[r²SCAN] In₄As₃Sb (R3m, No. 160), under biaxial strain of -1.5% in the (0001) plane, other dimensions fixed: mean distance to the nearest neighbour = 2.645 Å, shortest distance from As to its first shell of neighbours = 2.619 Å, longest distance from As to its first shell of neighbours = 2.645 Å